Calculated properties

formula, space group, theory, remark, result
triclinic CoMo11Si24, "P1, No. 1", r²SCANh, -, calculated band gap 0.53 eV
E-type Gd2Si2O7, "Pnma, No. 62", r²SCAN, the magnetic order is undecided, magnetic moment 0.00 μB/atom
orthorhombic Zn2MgS3, "Cmc21, No. 36", r²SCAN+rVV10, -, calculated least direct gap 3.24 eV
Pb16FeZr15O48, P1, r²SCAN, the magnetic order is undecided, largest atomic moment 3.05 μB; magnetisation 0.04 T; lead of parallel spins over the best other order 0.0 meV per magnetic atom